DFT results

Task: estimate the RPBE on r2SCAN geometries result for a Ni_Ta center in tantalum hemicarbide (P-3m1) (rich limits from the elemental reference phases or the onset of spontaneous vacancy formation, neglecting secondary compound phases) (remark: not checked against measurements).
Answer: solution energy of Ni under Ta-rich conditions, relative to bulk Ni 2.68 eV and solution energy of Ni under C-rich conditions, relative to bulk Ni 1.69 eV

Q: What does rev-vdW-DF2 on r2SCAN+rVV10 geometries give for one Ne atom in OSG network (SiCOH) of composition Si30C10O55H30 with a third as many CH3 groups as silicon atoms (at the minimum-energy site of one simulation cell, centre 2.94 Å from the closest atom of the guest-free glass, closest contact Ne···H = 2.95 Å) (remark: not checked against measurements; the glass is a bond-switching model)?
A: The insertion energy (from the gas phase, negative when bound) is -0.09 eV.

Task: estimate the r2SCAN on r2SCAN+rVV10 geometries result for one Ne atom in organosilicate glass (SiCOH) with CH2 as a quarter of its bridges (modelled as Si32C16O48H32) (at one cell's lowest site, centred 2.56 Å from the nearest atom of the undisturbed glass, closest contact Ne to H 2.60 Å) (remark: not checked against measurements; the glass is a bond-switching model).
Answer: insertion energy (from the gas phase, negative when bound) -0.06 eV

Task: estimate the optB86b-vdW on r2SCAN geometries result for a Pd_Sc center in scandium trialuminide (Pm-3m) (rich limits from the elemental reference phases or the onset of spontaneous vacancy formation, neglecting secondary compound phases) (remark: not checked against measurements).
Answer: solution energy of Pd under Al-rich conditions, relative to bulk Pd -0.68 eV and solution energy of Pd under Sc-rich conditions, relative to bulk Pd 1.24 eV

Q: What does r2SCAN+rVV10 give for one H2O molecule in SiO2 in a low-density amorphous state (at the minimum-energy site of one simulation cell, centre 2.45 Å from the closest atom of the guest-free glass, closest contact H···O = 2.06 Å) (remark: not checked against measurements; the glass is a bond-switching model)?
A: The insertion energy (from the gas phase, negative when bound) is -0.56 eV and the change in zero-point energy on dissolution is 0.13 eV.

Task: estimate the PBE0-D3(BJ) on r2SCAN+rVV10 geometries result for one NO molecule in phosphosilicate glass (P/Si molar ratio 0.125, simulated as Si32P4O74) (lowest-energy interstitial site of one cell, centre 3.12 Å from the nearest pristine host atom, shortest nonbonded contact O···O 3.08 Å) (remark: not checked against measurements; the glass is a bond-switching model; the search can miss sites where the gas takes an electron or reacts).
Answer: insertion energy (from the gas phase, negative when bound) -0.33 eV

Q: What does RPBE on rescaled r2SCAN geometries give for the V_Al–O complex in niobium trialuminide (I4/mmm) (lowest in energy of the symmetry-distinct Al sites, O coordination: 4 Al + 1 Nb, incl. vacancy formation relative to elemental Al, H2O reacting to give trapped O and free H2) (remark: not checked against measurements)?
A: The solution energy without ZPE correction is 2.79 eV and the E_sol incl. r2SCAN ZPE is 2.58 eV.

Q: What does RPBE on rescaled r2SCAN geometries give for the V_Ni–N complex in nickel monosilicide (Pnma) (N with 3 Si and 1 Ni neighbors, incl. vacancy formation, μ_N from NH3 with H2 released, μ_Ni from pure Ni) (remark: not checked against measurements)?
A: The solution energy without ZPE correction is 3.17 eV and the E_sol incl. r2SCAN ZPE is 2.78 eV.